First-principles data

According to DFT-r2SCAN, oxygen interstitial close to the amorphous Al2O3/amorphous InGaZnO4 interface (distance 6.0 Å into a-InGaZnO4 from interface 2, bonding: 2 O (q = +2), 1 Ga + 3 In + 1 Zn (q = -2)) (remark: one site in one model; the glass itself may hold the carrier; includes a wider rearrangement of the stack; the defect moves or rebonds away from this site; not converged with the cell's size; the same calculation in HSE06 missed its lab check) has a transition level above valence band of amorphous InGaZnO4 (+2/0) of 0.24 eV and a transition level above valence band of amorphous InGaZnO4 (0/-2) of 0.84 eV.
According to r2SCAN+rVV10, the etch step SF4(g) → F (on 2 Ga) + SF3 (on 1 O) (SF4 breaking its S-F bond) on bare (010) surface of β-Ga2O3 (supercell cross-section 1.37 nm²) (remark: not checked against measurements; no saddle was found; the barrier from the intact adsorbed state is unknown; the surface is metastable, as it has a lower form) has an activation barrier (from the start of the path) of 0.00 eV.
At the DFT-r2SCAN level, interstitially incorporated Ca in amorphous LaAlO3 (charge state q = +2, lowest-energy site per supercell, averaged over supercells) (remark: this method missed its lab check; a learned potential made the glass) shows a distance from Ca to its nearest atom of 2.26 Å.
According to DFT-HSE06, the rhodium interstitial (Rh(i)) in gallium(III) nitride (charge 0, spin 1/2, about C1 symmetry, nucleus: Ga with 4 N at 1.89 to 2.12 Å and 1 Rh at 2.30 Å, 2.3 Å from the atom with the most spin) (remark: the isotropic part lacks core polarization) has an isotropic ⁶⁹Ga hyperfine coupling a of -70.8 MHz and an axial ⁶⁹Ga hyperfine coupling b (A∥ = a + 2b) of 5.09 MHz.